DFT results

Calculations on the reaction N-H* + HfCp(NMe2)3 → N-Hf(NMe2)3* + CpH (HfCp(NMe2)3 = (cyclopentadienyl)tris(dimethylamido)hafnium) on (101)-oriented α-cristobalite SiO₂ capped with 4.9 NH₂ per nm² of surface (1.63 nm² supercell, gas pressure 10 Pa) with transition-state theory on ωB97M-V//r2SCAN+rVV10 (remark: r2SCAN+rVV10 missed its lab check on sticking probabilities; a higher saddle may lie on the way; a lower path may exist; the slab has a lower form; the surface is metastable, as it has a lower form; with estimated vibrations) yield a log10[k(250 °C)/s⁻¹] for the adsorbed precursor state reacting of -6.8.

Calculations on the reaction HfCp2Me2 → C12H15Hf* + H* (by C-H scission; HfCp2Me2 = bis(cyclopentadienyl)dimethylhafnium) at a full inhibitor layer of acetic acid (bound by AcOH → C2H3O2* + ½ H2; 7.6 per nm²) on bare (0001) face of ruthenium (1.57 nm² supercell, gas pressure 10 Pa) with transition-state theory on optB88-vdW//r2SCAN+rVV10 (remark: not checked against measurements; a surface atom is drawn up, over an unknown barrier; from a constrained structure, not a true saddle; the inhibitors move aside, over an unknown barrier; with estimated vibrations) yield a log10[k(250 °C)/s⁻¹] for the adsorbed precursor state reacting of -42.6.

With transition-state theory on rev-vdW-DF2//r2SCAN+rVV10, we obtain for the reaction [C6H6N]* + MoCp2H2 → H* + [C6H6N]MoH(C5H5)2* (MoCp2H2 = bis(cyclopentadienyl)dihydridomolybdenum) at a full inhibitor layer of aniline (bound by aniline → C6H6N* + ½ H2; 2.7 per nm²) on bare (110) face of tungsten (1.48 nm² supercell, gas pressure 10 Pa) (remark: not checked against measurements; from a constrained structure, not a true saddle; the true top may be higher; with estimated vibrations) a log10[k(250 °C)/s⁻¹] for the adsorbed precursor state reacting of -2.7.

With transition-state theory on HSE06-D3(BJ)//r2SCAN+rVV10, we obtain for the reaction Ru(dmpd)2 → Ru(dmpd)* + dmpd* (Ru(dmpd)2 = bis(2,4-dimethylpentadienyl)ruthenium) on amorphous Al₂O₃ surface bearing 7.2 OH groups per nm² (2.22 nm² supercell, gas pressure 10 Pa) (remark: r2SCAN+rVV10 missed its lab check on sticking probabilities; a higher saddle may lie on the way; an approximate top, which may be no true saddle; one patch of a glass that a learned potential made; other bonds change too; the slab has a lower form; with estimated vibrations) a log10[k(250 °C)/s⁻¹] for the adsorbed precursor state reacting of -13.8.

With transition-state theory on rev-vdW-DF2//r2SCAN+rVV10, we obtain for the reaction [C4H9S]* + MoO2Br2 → Br* + [C4H9S]MoO2Br* at a full inhibitor layer of butanethiol (bound by BuSH → C4H9S* + ½ H2; 5.9 per nm²) on bare (110) face of molybdenum (1.54 nm² supercell, gas pressure 10 Pa) (remark: not checked against measurements; from a constrained structure, not a true saddle; the adsorbed precursor is ionized, so this holds only at about one per cell; the top may be a constrained point on the way into the layer; with estimated vibrations) a log10[k(400 °C)/s⁻¹] for the adsorbed precursor state reacting of -4.0.

Calculations on the reaction HfCl4 → HfCl3* + Cl* at a full inhibitor layer of butanethiol (bound by BuSH → C4H9S* + ½ H2; 7.0 per nm²) on bare (111) face of rhodium (0.99 nm² supercell, gas pressure 10 Pa) with transition-state theory on optB88-vdW//r2SCAN+rVV10 (remark: not checked against measurements; a surface atom is drawn up, over an unknown barrier; from a constrained structure, not a true saddle; its electronic state is in doubt; r2SCAN+rVV10's magnetism here may be an artefact; the top may be a constrained point on the way into the layer; with estimated vibrations) yield a log10[k(250 °C)/s⁻¹] for the adsorbed precursor state reacting of -38.3.

With transition-state theory on rev-vdW-DF2//r2SCAN+rVV10, we obtain for the reaction RuO4 → RuO3* + O* at a full inhibitor layer of butyltrihydroxysilane (bound by Si(nBu)(OH)3 → SiC4H11O3* + ½ H2; 5.6 per nm²) on pristine TiN(100) (1.78 nm² supercell, gas pressure 10 Pa) (remark: not checked against measurements; from a constrained structure, not a true saddle; with estimated vibrations) a log10[k(250 °C)/s⁻¹] for the adsorbed precursor state reacting of -24.4.

Calculations on the reaction O-H* + Hf(OiPr)4 → O-Hf(OiPr)3* + iPrOH (Hf(OiPr)4 = tetraisopropoxohafnium) at a full inhibitor layer of (dimethylamino)trimethylsilane (bound by SiMe3(NMe2) + H* → SiC3H9* + C2H7N; 2.5 per nm²) on amorphous HfO2 with 6.7 OH per nm² (1.19 nm² cell, gas at 10 Pa) with transition-state theory on rev-vdW-DF2//r2SCAN+rVV10 (remark: not checked against measurements; a surface atom is drawn up, over an unknown barrier; crowded by its periodic images; from a constrained structure, not a true saddle; one patch of a glass that a learned potential made; the top may be a constrained point on the way into the layer; with estimated vibrations) yield a log10[k(250 °C)/s⁻¹] for the adsorbed precursor state reacting of 0.4.

With transition-state theory on optB88-vdW//r2SCAN+rVV10, we obtain for the reaction MoCl5 → MoCl4* + Cl* at a full inhibitor layer of butanethiol (bound by BuSH → C4H9S* + ½ H2; 5.9 per nm²) on bare (100) face of copper (1.01 nm² supercell, gas pressure 10 Pa) (remark: not checked against measurements; an unconfirmed saddle; each molecule is taken to wait as the bound ion; the adsorbed precursor is ionized, so this holds only at about one per cell; with estimated vibrations) a log10[k(400 °C)/s⁻¹] for the adsorbed precursor state reacting of -2.8.

With transition-state theory on HSE06-D3(BJ)//r2SCAN+rVV10, we obtain for the reaction O-H* + HfCl4 → O-HfCl3* + HCl at a full inhibitor layer of butylphosphonic acid (bound by BuPO3H2 + OH* → PC4H10O3* + H2O; 1.4 per nm²) on amorphous WO3 with 4.1 OH per nm² (a model of tungsten's native oxide) (1.46 nm² cell, gas at 10 Pa) (remark: not checked against measurements; one patch of a glass that a learned potential made; with estimated vibrations) a log10[k(250 °C)/s⁻¹] for the adsorbed precursor state reacting of 5.8.

With transition-state theory on rev-vdW-DF2//r2SCAN+rVV10, we obtain for the reaction RuCp2 → Ru(C5H5)* + C5H5* (RuCp2 = bis(cyclopentadienyl)ruthenium) on pristine TiC(100) (1.21 nm² supercell, gas pressure 10 Pa) (remark: this method missed its lab check on sticking probabilities; a lower path may exist; a structure isn't fully relaxed; the path was followed in a higher electronic state; with estimated vibrations) a log10[k(250 °C)/s⁻¹] for the adsorbed precursor state reacting of -7.1.

With transition-state theory on optB88-vdW//r2SCAN+rVV10, we obtain for the reaction [C6H6N]* + HfCl4 → Cl* + [C6H6N]HfCl3 at a full inhibitor layer of aniline (bound by aniline + OH* → C6H6N* + H2O; 3.3 per nm²), less one molecule per cell, on (0001)-oriented hexagonal La₂O₃ with a hydroxyl-terminated surface carrying 10.0 OH sites per nm² (1.20 nm² supercell, gas pressure 10 Pa) (remark: not checked against measurements; from a constrained structure, not a true saddle; the constraint may raise the top; the products lie above the transition state; the slab has a lower form; the surface has many forms, and lower ones may exist; with estimated vibrations) a log10[k(250 °C)/s⁻¹] for the adsorbed precursor state reacting of 7.4.